DFT results

We ran DFT-PBEsol on ordered LiMg0.25Hg0.75 [Im-3m] (remark: doubtful: it includes the strain energy of another functional's geometry) and found that its mixing energy relative to LiHg and LiMg in the Pm-3m structure is -16.70 meV/atom.